DFT results

At the r²SCAN level, Sr2Mg3ZnGe4 [P-4m2, #115] shows a permittivity at 633 nm (ε1) of 11 and a permittivity at 633 nm (ε2) of 11.